DFT-PBEsol run on Ca2MgAsSb (Cmc21), (100) surface, 4.4 Å film finished: γ_surf = 0.7 J m⁻²
WC run on InGa₂As₂Sb(010) slab (Cm, monoclinic), 8.4 Å film (remark: doubtful: it includes the strain energy of another functional's geometry) finished: γ_surf = 0.6 J m⁻²
DFT-HSE06 run on PbSn₂Se₂Te(112̄0) slab (P3m1, trigonal), 8.6 Å film finished: γ_surf = 0.2 J m⁻²
SevenNet-l3i5 (machine-learned potential) run on BaAu5 (P6/mmm), (10-10) surface, 16.0 Å film finished: γ_surf = 0.6 J m⁻²
r²SCAN+rVV10 run on CoCu4Al5 (C2/m), (100) surface, 10.0 Å film (remark: doubtful: it includes the strain energy of another functional's geometry) finished: γ_surf = 2.0 J m⁻²
DFT-PBEsol run on BaSc2S3 (P-3m1), (11-20) surface, 3.8 Å film finished: γ_surf = 0.7 J m⁻²
r²SCAN+rVV10 run on Ni5GeAs2 (Immm), (001) surface, 16.8 Å film finished: γ_surf = 1.4 J m⁻²
DFT-PBEsol run on Co-Pt compound CoPt₈ (I4/mmm, tetragonal), (110) face, 17.5 Å film finished: γ_surf = 2.2 J m⁻²
DFT (LDA) run on Y-Ni compound Y₂Ni₃ (Cmce, orthorhombic), (110) face, 8.8 Å film (remark: doubtful: it includes the strain energy of another functional's geometry) finished: γ_surf = 1.7 J m⁻²
DFT-PBEsol run on CaRu2CP (Cmcm), (100) surface, 5.7 Å film finished: γ_surf = 1.9 J m⁻²
DFT-HSE06 run on niobium silicide Nb₂Si (I4/mcm, tetragonal), (100) face, 9.2 Å film (remark: doubtful: it includes the strain energy of another functional's geometry) finished: γ_surf = 3.2 J m⁻²
DFT (LDA) run on ordered Hf₀.₅Ti₀.₅S₂(100) slab (P2₁, monoclinic), 11.6 Å film (remark: doubtful: it includes the strain energy of another functional's geometry) finished: γ_surf = 0.7 J m⁻²
HISS run on niobium chromium telluride NbCrTe₅ (P2₁/m, monoclinic), (001) face, 20.1 Å film (remark: doubtful: it includes the strain energy of another functional's geometry) finished: γ_surf = 0.4 J m⁻²
DFT-HSE06 run on magnesium tantalum nitride Mg₂TaN₃ (C2/c, monoclinic), (110) face, 9.9 Å film finished: γ_surf = 1.5 J m⁻²
LAK run on K2MgH4 (I4/mmm), (001) surface, 6.7 Å film (remark: doubtful: it includes the strain energy of another functional's geometry) finished: γ_surf = 0.2 J m⁻²
r²SCAN+SOC run on La-Zn-Al compound LaZnAl (C2/m, monoclinic), (100) face, 7.6 Å film (remark: doubtful: it includes the strain energy of another functional's geometry) finished: γ_surf = 1.3 J m⁻²